DFT results

## CaYPt [P-62m, #189]
r2SCAN meta-GGA results
free-carrier plasma frequency: 2.48 eV
root mean square (RMS) electron velocity on the Fermi surface: 2.42 ×10⁵ m/s
ρ·λ: 20.8 ×10⁻¹⁶ Ω m²
smallest principal plasma frequency: 2.04 eV
ħω_p (max): 3.17 eV
ρλ product along the best axis: 12.7 ×10⁻¹⁶ Ω m²

## AgVTeO6 [P-31c, #163]
r2SCAN meta-GGA results
elastic shear modulus: 27.6 GPa
elastic modulus (E): 74.8 GPa
transverse contraction ratio: 0.36
calculated density: 5.61 g/cm3
inverse volume compressibility: 65.2 GPa
universal anisotropy index (5G_V/GR + KV/KR − 6): 3.3

## NaLi2USe4 [I4/mmm]
r2SCAN shifted to the HSE06 gap results
n⊥c (λ = 589 nm): 3.55
n (E ∥ c, λ = 589 nm): 3.04

## Na3PmBi2Te6 [C2/m, #12]
HSE06 hybrid DFT results
remark: 4f levels left out
calculated electronic band gap: 2.24 eV

## Hf2ZrSb [Cmcm, #63]
r2SCAN meta-GGA results
interband contribution to ε2 at 0.5 eV: 56
interband contribution to ε2 at 0.75 eV: 37
interband contribution to ε2 at 1 eV: 28
interband contribution to ε2 at 1.25 eV: 25
interband contribution to ε2 at 1.5 eV: 23
interband contribution to ε2 at 2 eV: 16

## K3Cu2HP4O14 [P-1]
r2SCAN+U results
zz component of the Cu electric-field-gradient tensor in its principal axis system: -19.2 ×10²¹ V/m²
asymmetry parameter of the electric field gradient at Cu: 0.14
Cu quadrupolar coupling constant CQ (absolute value): 102 MHz
highest zero-field quadrupole resonance frequency of the Cu nuclei: 51.3 MHz
zz component of the H electric-field-gradient tensor in its principal axis system: 0.47 ×10²¹ V/m²
asymmetry parameter of the electric field gradient at H: 0.29

## LaCu3Zn [I4mm, #107]
r2SCAN meta-GGA results
calculated electronic band gap: 0.00 eV

## Hf2Se3 [R-3, #148]
r2SCAN meta-GGA results
remark: metallic, and in good metals electrons carry most of the heat
ratio of bulk modulus to shear modulus: 1.58
longitudinal sound velocity: 3.99 km/s
S-wave velocity VS: 2.33 km/s
mean sound speed: 2.59 km/s
Debye temperature: 271 K
κ_min: 0.60 W m-1 K-1